Simulation summary

## (0001)-oriented rhombohedral Sc6WO12 surface (space group R-3)
HSE06, with the vacuum from r2SCAN results
EA (HSE06): 2.98 eV
HSE06 ionisation potential (IP) for the lowest-energy facet: 7.77 eV